ωB97M-V/SMD//B3LYP-D4 run on the aqueous cleavage of the Al-Sb bond of AlCl2(H2O)-SbH2 (a cluster model of AlSb) by HF, 3 further explicit waters, etchant at 1 mol/L, a path on which the metal first binds the new group (remark: this method missed its lab check; includes the metal's uptake of water; the metal may hold too few waters) finished: E_el(reactant complex) − E_el(separated reactants) = -54.1 kJ mol⁻¹, electronic energy of the first transition state (Al–F bond formation with hydrogen transfer) with respect to the isolated reactants = -35.4 kJ mol⁻¹, ΔE_el of the intermediate vs. separated reactants (scissile bond intact, new non-aqua ligand on the metal) = -82.4 kJ mol⁻¹, electronic energy of the second transition state (Al–Sb bond breaking with 2 hydrogen transfers) with respect to the isolated reactants = -39.5 kJ mol⁻¹, electronic energy of the exit-channel complex relative to the separated-reactant asymptote = -173.4 kJ mol⁻¹
ωB97M-V/SMD//B3LYP-D4 run on F⁻-induced Ge-Ge bond breaking in Ge(OH)F2-GeH3 (a germanium cluster model) in water, 3 extra explicit H2O, [etchant] = 1 M, associative pathway (remark: this method missed its lab check) finished: E_el(reactant complex) − E_el(separated reactants) = -45.9 kJ mol⁻¹, electronic energy of the first transition state relative to the separated reactants (Ge-F forms and Ge-O forms) = 17.1 kJ/mol, electronic energy of adduct IM1 with respect to the separated reactants = -45.3 kJ mol⁻¹, relative electronic energy of TS2 (Ge–Ge scission, separated reactants = 0) = 65.8 kJ mol⁻¹, relative electronic energy of the second intermediate (bond cleaved, new group at the center, separated reactants set to zero) = 49.1 kJ mol⁻¹, ΔE_el for separated reactants → TS3 (2 H transferred) = 62.0 kJ mol⁻¹
ωB97M-V/SMD//B3LYP-D4 run on the aqueous cleavage of the Si-Ge bond of SiH(GeH3)2-GeH3 (a cluster model of SiGe) by HF with H3O⁺, 3 further explicit waters, etchant at 1 mol/L, its parts already together, direct path with no adduct (remark: this method missed its lab check) finished: E_el(reactant complex) − E_el(separated reactants) = -26.2 kJ mol⁻¹, electronic energy of the transition state relative to the separated reactants, Si-F forms, Si-Ge breaks and 3 H transfers = 70.0 kJ mol⁻¹, electronic energy of the exit-channel complex relative to the separated-reactant asymptote = -81.7 kJ mol⁻¹
ωB97M-V/SMD//B3LYP-D4 run on acid hydrolysis of the Ge–O bond in the GeO2 cluster model Ge(OGeH3)2(OH)-OGeH3 by aqueous H3O⁺, 3 extra explicit H2O, [etchant] = 1 M, associative pathway (remark: this method missed its lab check; probably too high, as the hydronium must stay beside the bond) finished: E_el(reactant complex) − E_el(separated reactants) = -58.2 kJ mol⁻¹, electronic energy of the first transition state (Ge–O bond formation with hydrogen transfer) with respect to the isolated reactants = -26.7 kJ mol⁻¹, electronic energy of adduct IM1 with respect to the separated reactants = -45.3 kJ mol⁻¹, electronic energy of the second intermediate (adduct) relative to the isolated reactants = -46.7 kJ mol⁻¹, TS2 electronic energy (H transfer, vs. free reactants) = -28.2 kJ mol⁻¹, relative electronic energy of intermediate 3 (adduct, separated reactants as zero) = -31.6 kJ mol⁻¹